DFT results

Task: estimate the SG4 result for Al5 Ni2 Zr1(100) surface (I4/mmm) (6.0 Å film) (remark: doubtful: the k-mesh, or the interpolation on it, may be too coarse).
Answer: workfunction 4.37 eV

Task: estimate the DFT-PBEsol result for the (001) surface of CsF2 (I4/mmm) (10.7 Å film).
Answer: workfunction 6.95 eV

Task: estimate the DFT (r2SCAN) result for Al1 Au1 Ca1(100) surface (P4/nmm) (19.3 Å film).
Answer: workfunction 3.59 eV

Task: estimate the BEEF-vdW result for Au2 Pd6 Pt1(100) surface (C2/m) (16.7 Å film).
Answer: workfunction 5.27 eV

Q: What does DFT-PBEsol give for a (110)-oriented film of Hf3 Pt2 Sc1 (about 8 Å thick (on the ordered crystal's own axes), with Y for the outermost Sc)?
A: The workfunction is 3.15 eV.

Q: What does DFT (r2SCAN) give for CrB-type yttrium monosilicide(001) surface (Cmcm) (5.7 Å film)?
A: The workfunction is 3.11 eV.

Task: estimate the DFT-PBEsol result for Hf1 Nb1 O8 Ti2(010) surface (Cmmm) (10.0 Å film) (remark: doubtful).
Answer: workfunction 4.61 eV

Q: What does hybrid DFT (HSE06) give for a (101)-oriented film of Mo2 Ti3 Zn1 (about 9 Å thick ({310} on the underlying cubic axes), with Nb for the outermost Ti)?
A: The workfunction is 3.53 eV.

Q: What does HISS give for Ag2 Al2 Cu1(10-11) surface (R-3m) (9.9 Å film)?
A: The workfunction is 4.03 eV.

Task: estimate the HISS result for the (110) surface of Heusler HfPd2Sn (Fm-3m) (9.2 Å film).
Answer: workfunction 4.33 eV

Task: estimate the DFT (LDA) result for Ge1 Pt1 Sb1(001) surface (P2_1/c) (11.7 Å film).
Answer: workfunction 4.75 eV

Q: What does DFT (r2SCAN) give for C1 Mg2 N1 Ti4(11-20) surface (P-3m1) (6.1 Å film)?
A: The workfunction is 3.32 eV.

Task: estimate the DFT (r2SCAN) result for the (10-10) surface of Co2AuCuSn4 (P-3m1) (7.0 Å film).
Answer: workfunction 4.41 eV

Q: What does HISS give for Ru5 Sn1 Ti4(110) surface (P4/mmm) (4.3 Å film)?
A: The workfunction is 4.54 eV.

Task: estimate the WC result for a (001)-oriented film of Al2 Co1 Hf1 (about 13 Å thick (on the ordered crystal's own axes)).
Answer: workfunction 3.84 eV

Q: What does EV93 give for a (100)-oriented film of Ca1 Ru1 Sn1 (about 9 Å thick (on the ordered crystal's own axes), with Sr for the outermost Ca)?
A: The workfunction is 2.78 eV.